Calculated properties

crystal; system; theory; Si-N distance (bond to the leaving group) [Å]; Si-O distance (new bond) [Å]; angle between the new bond and the bond to the leaving group [degrees]
first intermediate in the aqueous cleavage of the Si-N bond of Si(NHSiH3)2(NH2)-NH2 (a cluster model of silicon nitride) by acid hydrolysis with H3O⁺; "3 further explicit waters, etchant at 1 mol/L, associative path; at this point: adduct"; B3LYP-D4/C-PCM; 1.737; 1.907; 88